Calculated properties

[r²SCAN] TiNi5Pt5ZnAl8 (space group I-4), (120) surface: r2SCAN molecular adsorption energy of CH4 = -0.29 eV
[r²SCAN] MgGe28MoTe6Se24 (space group P1): atomic volume = 24.7 A^3/atom